Calculated properties

VMoN (No. 74)
functional: r2SCAN+SOC
average volume per atom: 11.2 Å3/atom

ZrNi2B2 (No. 139)
functional: HSE12s
density of states N(E) averaged over approximately EF ± 0.4 eV: 0.365 states/eV per atom

MgScPdNi (No. 216)
functional: r2SCAN+rVV10
average volume per atom: 15.7 Å3/atom

Nb3RuCN2 (No. 71)
functional: HSE06 hybrid DFT
average volume per atom: 11.5 Å3/atom